DFT results

MACE-MPA-0 (machine-learned potential) run on Ba₃GeTe₄ (P4/mmm) (remark: without LO-TO splitting) finished: top zone-centre optical mode = 133 cm⁻¹
PET-OMat-S (machine-learned potential) run on WZn₇ (I4/mmm) finished: lowest ω_opt(Γ) (< 0 if imaginary) = 93.31 cm⁻¹
PBEsol run on Mg₂Zn₂S₂TeSe (Pm) finished: ΔEf = -0.89 eV/atom
r²SCAN run on HgIn₄Sb₄Se (R3m) finished: average volume per atom = 34.3 Å3/atom
EAM (force field) run on CoAg2 (I4/mmm) finished: VRH shear modulus G = 47.02 GPa, Hill Young's modulus EH = 125.9 GPa, elastic stiffness c11 = 208.0 GPa, elastic stiffness c12 = 73.23 GPa, elastic stiffness c13 = 113.5 GPa, elastic stiffness c33 = 160.1 GPa
rev-vdW-DF2 run on CuGaSTe (R3m) finished: lowest ω_opt(Γ) (< 0 if imaginary) = -50.18 cm⁻¹
CHGNet 0.3.0 (machine-learned potential) run on AlAuB₄ (P6/mmm) (remark: doubtful: it relaxed to a cell whose proportions differ from the given one's by over 8%) finished: average volume per atom = 10.0 Å3/atom
LDA run on Mg₃Hg₃Se₅Te (P3m1) finished: average volume per atom = 28.4 Å3/atom
r²SCAN run on CoTaNbSb₃ (I2₁2₁2₁) finished: net spin moment = 0.28 Bohr magnetons per atom
HSE06 run on Hg3Zn2Se5 (Cm), +3% uniaxial strain along [100], other dimensions held finished: calculated min. direct gap = 0.499 eV
SevenNet-l3i5 (machine-learned potential) run on BaLaPd₂P₂ (P3̄m1), (0001) in-plane biaxial strain of -3.6% finished: strain energy = 29.64 meV/atom, ⟨σ∥⟩ (tension positive) = -6.007 GPa
TASK run on HfSn₂SSe₅ (P3m1), [11̄00] axis strained uniaxially by +1.5% finished: calculated min. direct gap = 1.776 eV